* monoclinic HfO2, La substituting for Hf (La_Hf), net spin moment: 2 μB for charge +1, 1 μB for charge 0: DD-r2SCAN (remark: the same atoms are lower as another defect; such values missed their lab check) effective phonon energy (charge +1, along the +1/0 configuration coordinate) 32 meV, relaxation energy (charge 0, from the geometry of charge +1) 1.48 eV, Huang Rhys factor (charge 0, from the geometry of charge +1) 40, effective phonon energy (charge 0, along the +1/0 configuration coordinate) 33 meV, emission width at 0 K (electron capture at charge +1) 0.63 eV